First-principles data

r²SCAN and r²SCAN+rVV10 run on Sr6N2Te3 (#167) finished: electronic contribution to the dielectric constant = 5.78, ionic permittivity = 8.04, RI = 2.41, double refraction = 0.032, sub-gap reflectivity R = 0.170, optical polarizability = 46.8 Å³ per formula unit
r²SCAN+rVV10 run on Sr3BiP (#62), evaluated at temperature T = 300 K finished: median mean free path of heat carriers = 5.1 nm, median speed of heat-carrying phonons = 1.4 km/s, median lifetime of heat-carrying phonons = 4.9 ps
r²SCAN+SOC run on CsAu(NH3) (#15) (remark: The undoped crystal's own electrons and holes change the coefficient by 10 μV/K or more up to 10¹⁸ per cm³ at 900 K, and the second set's often at heavier doping and lower temperature too. Those values hang on the gap, and on giving electrons and holes the same relaxation time. r2SCAN usually makes a gap too narrow. HSE06 gives these bands a gap of 1.08 eV) finished: intrinsic σ/τ at 600 K = 0.00035 ×10¹⁸ per Ω m s, intrinsic σ/τ at 900 K = 0.017 ×10¹⁸ per Ω m s
r²SCAN+rVV10 run on BiOS (#139) (remark: has imaginary modes) finished: largest imaginary phonon frequency = -14 cm-1, frequency of the highest phonon mode = 532 cm-1
r2SCAN run on La13Gd3O24 (#5) finished: heat capacity per unit mass at constant volume and 298 K = 0.323 J g⁻¹ K⁻¹
r²SCAN+rVV10 run on AgInSnTe4 (#82), evaluated at temperature T = 600 K finished: median mean free path of heat carriers = 22 nm, median speed of heat-carrying phonons = 1.4 km/s, median lifetime of heat-carrying phonons = 14 ps
r²SCAN+rVV10 and r²SCAN run on HgZnSe2 (#31) finished: band center of the strongest IR absorption = 150 cm-1, IR intensity of the most intense mode = 127 km/mol, sum of infrared (IR) band intensities = 739 km/mol, highest polar longitudinal optical phonon frequency = 229 cm-1
r2SCAN run on Cu2GeS3 (copper germanium sulfide) (#44), evaluated at temperature T = 300 K finished: median mean free path of heat carriers = 130 nm, median speed of heat-carrying phonons = 2.7 km/s, median lifetime of heat-carrying phonons = 43 ps
r2SCAN run on LaPN2 (#15) finished: La RMS displacement per axis at 0 K = 0.035 Å, P RMS displacement per axis at 0 K = 0.054 Å, N RMS displacement per axis at 0 K = 0.063 Å
r2SCAN run on Na3AsS3 (sodium thioarsenite) (#198) finished: k²_max (thickness-shear mode) = 0.7 %, max. e31,f (clamped film) = 0.10 C/m², (e31,f²/ε)_max = 0.11 GPa
r²SCAN+rVV10 run on InS (indium monosulfide) (#194), evaluated at temperature T = 300 K finished: 50% quantile of the κL-weighted phonon frequency distribution = 48 cm-1, 90% quantile of the κL-weighted phonon frequency distribution = 91 cm-1
HSE06+SOC run on Sr2Zn2As3 (#12), mobile holes (h⁺) finished: Seebeck coefficient α for a doping density of 1e+18/cm³ at 900 K = 143 uV/K, Seebeck coefficient α for a doping density of 1e+19/cm³ at 900 K = 362 uV/K, Seebeck coefficient α for a doping density of 1e+20/cm³ at 900 K = 190 uV/K, Seebeck coefficient α for a doping density of 1e+21/cm³ at 900 K = 33 uV/K